Computed values

Calculations on triclinic Hg₂B₂F₇ (P1̄) with r2SCAN+rVV10 yield a ΔEf of -2.5 eV atom⁻¹. Calculations on cubic YCu₇O₁₂ (Im3̄) with DFT-r2SCAN yield a ΔEf of -1.0 eV atom⁻¹. Calculations on monoclinic CsLiCdO₂ (C2/m) with DFT-r2SCAN yield a ΔEf of -1.5 eV atom⁻¹. Calculations on Na7US6 (R3) with DFT-r2SCAN yield a ΔEf of -1.4 eV atom⁻¹. With DFT-r2SCAN, we obtain for tetragonal Li₂TlInS₄ (I4̄) a ΔEf of -0.9 eV atom⁻¹. Calculations on orthorhombic CdZnTiO₄ (Cmcm) with DFT-r2SCAN yield a ΔEf of -2.2 eV atom⁻¹. Calculations on tetragonal CaMnCuGe₂ (I4̄m2) with DFT-r2SCAN yield a ΔEf of -0.5 eV atom⁻¹. With DFT-r2SCAN, we obtain for monoclinic SrPb₂PuO₆ (C2/m) a ΔEf of -2.3 eV atom⁻¹. With DFT-r2SCAN, we obtain for tetragonal potassium tetraperoxoniobate (I4̄2m) a ΔEf of -1.5 eV atom⁻¹. Calculations on orthorhombic Fr₂RbSiF₇ (Cmmm) with DFT-r2SCAN yield a ΔEf of -3.3 eV atom⁻¹. With DFT-r2SCAN, we obtain for Sr2ZnSn3 (P63/mmc) a ΔEf of -0.6 eV atom⁻¹. With r2SCAN+rVV10, we obtain for Tl5PS4Cl2 (Amm2) a ΔEf of -0.7 eV atom⁻¹.